DFT results

When beta-SbO₂ is calculated with r²SCAN, the antimony 5s occupation number per atom is 1.1, the occupied Sb 5s band center relative to the valence band maximum is -6.77 eV, the antimony 5p occupation number per atom is 1.3, the occupied Sb 5p band center relative to the valence band maximum is -4.43 eV, the oxygen 2p occupation number per atom is 5.1 and the occupied O 2p band center relative to the valence band maximum is -3.03 eV.
When HfV₃C₂As₂ [P3m1, no. 156] is calculated with r²SCAN, the hafnium 5d occupation number per atom is 3.1, the vanadium 3d occupation number per atom is 3.9, the normalized first moment of the occupied V 3d projected density of states about EF is -2.80 eV, the carbon 2p occupation number per atom is 3.3, the normalized first moment of the occupied C 2p projected density of states about EF is -4.28 eV and the arsenic 4s occupation number per atom is 1.6.
We ran r²SCAN+rVV10 on Ba2AlS4 [P-1] and found that its barium 5p occupation number per atom is 6.0, its occupied Ba 5p band center relative to the valence band maximum is -12.07 eV, its aluminum 3p occupation number per atom is 1.7, its sulfur 3p occupation number per atom is 5.0 and its occupied S 3p band center relative to the valence band maximum is -2.00 eV.
When KBe₂B₂O₄(BO₃) [Pmn2₁, no. 31] is calculated with r²SCAN, the potassium 3p occupation number per atom is 6.0, the occupied K 3p band center relative to the valence band maximum is -11.18 eV, the boron 2p occupation number per atom is 1.1, the occupied B 2p band center relative to the valence band maximum is -4.58 eV, the oxygen 2p occupation number per atom is 5.0 and the occupied O 2p band center relative to the valence band maximum is -2.87 eV.
When Rb₄GaBr₅ [I4, no. 79] is calculated with r²SCAN+rVV10, the rubidium 4p occupation number per atom is 6.0, the occupied Rb 4p band center relative to the valence band maximum is -9.86 eV, the gallium 4s occupation number per atom is 1.9, the occupied Ga 4s band center relative to the valence band maximum is -2.88 eV, the gallium 4p occupation number per atom is 1.0 and the bromine 4p occupation number per atom is 5.7.
When Y₃Cu₂Ag₄ [C2/m, no. 12] is calculated with r²SCAN, the yttrium 4d occupation number per atom is 2.2, the normalized first moment of the occupied Y 4d projected density of states about EF is -2.15 eV, the copper 3d occupation number per atom is 9.7, the normalized first moment of the occupied Cu 3d projected density of states about EF is -2.88 eV, the silver 4d occupation number per atom is 9.8 and the normalized first moment of the occupied Ag 4d projected density of states about EF is -5.30 eV.
We ran r²SCAN+U on RaFeO₃ [R3m, no. 160] and found that its iron 3d occupation number per atom is 5.7, its occupied Fe 3d band center relative to the valence band maximum is -5.10 eV, its oxygen 2p occupation number per atom is 5.1 and its occupied O 2p band center relative to the valence band maximum is -1.96 eV.
When YFePd₆ [P4/mmm, no. 123] is calculated with r²SCAN, the yttrium 4d occupation number per atom is 2.0, the normalized first moment of the occupied Y 4d projected density of states about EF is -2.79 eV, the iron 3d occupation number per atom is 6.3, the normalized first moment of the occupied Fe 3d projected density of states about EF is -4.09 eV, the palladium 4d occupation number per atom is 9.3 and the normalized first moment of the occupied Pd 4d projected density of states about EF is -2.70 eV.
We ran r²SCAN on Zr₆NiSn₂H₁₀ [P6̄2c, no. 190] and found that its zirconium 4d occupation number per atom is 3.2, its normalized first moment of the occupied Zr 4d projected density of states about EF is -3.16 eV, its nickel 3d occupation number per atom is 8.9, its normalized first moment of the occupied Ni 3d projected density of states about EF is -2.39 eV, its tin 5s occupation number per atom is 1.3 and its normalized first moment of the occupied Sn 5s projected density of states about EF is -8.22 eV.
We ran r²SCAN on CrMnFeGe [F4̄3m, no. 216] and found that its chromium 3d occupation number per atom is 5.2, its normalized first moment of the occupied Cr 3d projected density of states about EF is -2.48 eV, its manganese 3d occupation number per atom is 5.7, its normalized first moment of the occupied Mn 3d projected density of states about EF is -2.65 eV, its iron 3d occupation number per atom is 7.0 and its normalized first moment of the occupied Fe 3d projected density of states about EF is -1.62 eV.
When Pt₂GaSe₃ [P3̄m1, no. 164] is calculated with r²SCAN+rVV10, the platinum 5d occupation number per atom is 8.6, the normalized first moment of the occupied Pt 5d projected density of states about EF is -4.34 eV, the gallium 4s occupation number per atom is 1.6, the normalized first moment of the occupied Ga 4s projected density of states about EF is -5.70 eV, the gallium 4p occupation number per atom is 1.5 and the selenium 4p occupation number per atom is 4.3.
We ran r²SCAN+rVV10 on AgSeS₂O₈ [C2/m, no. 12] and found that its silver 4d occupation number per atom is 9.9, its occupied Ag 4d band center relative to the valence band maximum is -0.98 eV, its selenium 4p occupation number per atom is 2.5, its occupied Se 4p band center relative to the valence band maximum is -4.89 eV, its sulfur 3p occupation number per atom is 1.2 and its occupied S 3p band center relative to the valence band maximum is -7.03 eV.